| compound | case | theory | remark | result |
|---|---|---|---|---|
| amorphous In-Ga-Zn oxide (In:Ga:Zn = 1:1:2) | O atom (bonded to 1 In, 1 Ga and 1 Zn; 3.59 Å from the defect) at interstitial H (charge +1; as a hydroxyl; nearest metals Ga at 2.4 Å, Zn at 2.5 Å, Ga at 2.7 Å, Zn at 2.8 Å and In at 2.9 Å) | HSE06 on r2SCAN geometries | such values missed their lab check; a learned potential made the glass | ¹⁷O quadrupolar coupling constant C_Q 5.15 MHz |
| a-In-Zn-O (cation ratio In:Zn = 1:3) | O atom (bonded to 4 Zn at 1.91 to 2.03 Å), defect-free, quenched sample 5 | HSE06 on r2SCAN geometries | such values missed their lab check; a learned potential made the glass | ¹⁷O quadrupolar coupling constant C_Q 1.17 MHz |
| non-crystalline InGaZnO$_4$ formed by cooling at 3 kelvin per picosecond | O atom (bonded to 1 In, 1 Ga and 1 Zn; 3.60 Å from the defect) at interstitial H (charge -1; as H on metal; nearest metals Zn at 1.6 Å, Ga at 1.7 Å, Zn at 3.0 Å, Ga at 3.2 Å and In at 3.3 Å) | LAK on r2SCAN geometries | such values missed their lab check; a learned potential made the glass; usually not the lowest form at this charge | ¹⁷O quadrupolar coupling constant C_Q 4.91 MHz |
| a-In-Zn-O (cation ratio In:Zn = 1:2) | O atom (bonded to 3 In and 1 Zn; 3.39 Å from the defect) at an O vacancy with two H 4.1 and 4.2 Å away (charge 0; as two H on metals; the missing O was bonded to 4 In; the metals nearest to the vacant site are In at 2.3 Å, In at 2.6 Å, In at 2.6 Å, In at 2.8 Å and Zn at 3.0 Å) | HSE06 on r2SCAN geometries | such values missed their lab check; a learned potential made the glass | ¹⁷O quadrupolar coupling constant C_Q 2.47 MHz |
| amorphous In-Ga-Zn oxide (In:Ga:Zn = 2:3:1) | O atom (bonded to 3 In and 1 Zn; 3.58 Å from the defect) at an O vacancy (charge +2; the missing O was bonded to 4 In; nearest metals In at 2.0 Å, In at 2.3 Å, In at 2.3 Å, In at 2.4 Å and Ga at 3.8 Å) | LAK on r2SCAN geometries | such values missed their lab check; a learned potential made the glass; includes a lasting rearrangement of the glass | ¹⁷O quadrupolar coupling constant C_Q 1.36 MHz |
| amorphous multicomponent oxide with In, Ga and Zn cations in a mole ratio of 3:1:2 | O atom (bonded to 2 In and 2 Zn; 3.16 Å from the defect) at interstitial H (charge +1; as a hydroxyl; nearest metals Zn at 2.5 Å, In at 2.5 Å, In at 2.8 Å, In at 2.9 Å and Ga at 2.9 Å) | LAK on r2SCAN geometries | such values missed their lab check; a learned potential made the glass | ¹⁷O quadrupolar coupling constant C_Q -2.74 MHz |
| a-In-Zn-O (cation ratio In:Zn = 2:1) | O atom (bonded to 2 In and 1 Zn; to 2 In and 2 Zn without the defect; 3.46 Å from the defect) at interstitial H (charge +1; as a hydroxyl; nearest metals Zn at 2.4 Å, In at 2.6 Å, In at 2.8 Å, In at 2.8 Å and In at 3.4 Å) | LAK on r2SCAN geometries | such values missed their lab check; a learned potential made the glass; includes a lasting rearrangement of the glass | ¹⁷O quadrupolar coupling constant C_Q 4.45 MHz |
| a-In-Ga-O (cation ratio In:Ga = 3:1) | O atom (bonded to 4 In at 2.17 to 2.53 Å), defect-free, quenched sample 6 | r²SCAN | such values missed their lab check; a learned potential made the glass | ¹⁷O quadrupolar coupling constant C_Q 3.39 MHz; EFG tensor asymmetry 0.62 |
| amorphous multicomponent oxide with In, Ga and Zn cations in a mole ratio of 1:2:1 | O atom (bonded to 2 In and 1 Zn; 3.48 Å from the defect) at an O vacancy holding one H (charge -1; as H on metal; the missing O was bonded to 2 In and 1 Ga; nearest metals Zn at 1.6 Å, Ga at 1.7 Å, In at 2.3 Å, In at 2.5 Å and In at 3.7 Å) | HSE06 on r2SCAN geometries | such values missed their lab check; a learned potential made the glass; metals trap two of the electrons, and in HSE06 such forms are almost never as stable as charge +1 | ¹⁷O quadrupolar coupling constant C_Q -2.99 MHz |
| a-Ga-Zn-O (cation ratio Ga:Zn = 1:1) | O atom (bonded to 3 Ga at 1.86 to 2.09 Å), defect-free, quenched sample 7 | HSE06 on r2SCAN geometries | such values missed their lab check; a learned potential made the glass; the sign means little, as η is near 1 | ¹⁷O quadrupolar coupling constant C_Q -4.15 MHz |
| a-In-Zn-O (cation ratio In:Zn = 1:1) | O atom (bonded to 3 In and 2 Zn at 2.09 to 2.32 Å), defect-free, quenched sample 6 | HSE06 on r2SCAN geometries | such values missed their lab check; a learned potential made the glass | ¹⁷O quadrupolar coupling constant C_Q 1.05 MHz |
| amorphous multicomponent oxide with In, Ga and Zn cations in a mole ratio of 3:2:1 | O atom (bonded to 2 In and 1 Ga; 2.62 Å from the defect) at interstitial H (charge -1; as a hydroxyl; nearest metals In at 2.6 Å, In at 2.6 Å, Ga at 2.7 Å, In at 2.7 Å and Ga at 3.0 Å) | HSE06 on r2SCAN geometries | such values missed their lab check; a learned potential made the glass; it may ionize in a larger cell; metals trap two of the electrons, and in HSE06 such forms are almost never as stable as charge +1 | ¹⁷O quadrupolar coupling constant C_Q 5.98 MHz |